Simulation summary

[RPBE//r²SCAN+rVV10] initially clean GaAs(110) after adsorption of 13.3 O atoms per nm², reaction 1/2 O2(g) → O(surface), periodic surface cell, 1.35 nm² in area (remark: r2SCAN+rVV10 missed its lab check on metals; a rebuilt layer, which a real surface needn't reach): mean energy of reaction for building up this coverage from zero = -2.07 eV, mean ΔE_rxn from 8.9 nm⁻² up to this coverage = -1.99 eV
[optB88-vdW//rev-vdW-DF2] SiH₂Cl* on acac-precovered CoSi(100) (mixed Co–Si termination, 2.6 acac ligands/nm²), 1.56 nm² cell, acac: acetylacetonate (remark: the same calculation in rev-vdW-DF2 missed its lab check on clean surfaces; the clean surface's cell may differ in width): adsorption energy difference from the bare surface (positive if weaker) = 0.54 eV